MgZr4Ag (P4/mmm) / r²SCAN / reflectance (λ = 450 nm) 58 % / reflectance (λ = 550 nm) 55 % / reflectance (λ = 633 nm) 59 % / reflectance (λ = 650 nm) 60 %
orthorhombic Nb6WMo5 (No. 71) / r²SCAN / reflectance (λ = 450 nm) 57 % / reflectance (λ = 550 nm) 53 % / reflectance (λ = 633 nm) 57 % / reflectance (λ = 650 nm) 59 %
hexagonal Sc2WAl3 (No. 194) / r²SCAN / reflectance (λ = 450 nm) 56 % / reflectance (λ = 550 nm) 53 % / reflectance (λ = 633 nm) 54 % / reflectance (λ = 650 nm) 54 %
Pt9Ga3B4 (P-62c) / r²SCAN / reflectance (λ = 450 nm) 47 % / reflectance (λ = 550 nm) 50 % / reflectance (λ = 633 nm) 47 % / reflectance (λ = 650 nm) 47 %
monoclinic Ti2Mo3Si4 (No. 14) / r²SCAN / reflectance (λ = 450 nm) 46 % / reflectance (λ = 550 nm) 47 % / reflectance (λ = 633 nm) 50 % / reflectance (λ = 650 nm) 51 %
tetragonal Nb2Ru5GaB2 (No. 127) / r²SCAN / reflectance (λ = 450 nm) 52 % / reflectance (λ = 550 nm) 55 % / reflectance (λ = 633 nm) 55 % / reflectance (λ = 650 nm) 55 %
cubic MgRhIrGa (No. 216) / r²SCAN / reflectance (λ = 450 nm) 44 % / reflectance (λ = 550 nm) 51 % / reflectance (λ = 633 nm) 52 % / reflectance (λ = 650 nm) 52 %
tetragonal MgIn12Bi3 (No. 123) / r²SCAN / reflectance (λ = 450 nm) 82 % / reflectance (λ = 550 nm) 82 % / reflectance (λ = 633 nm) 82 % / reflectance (λ = 650 nm) 83 %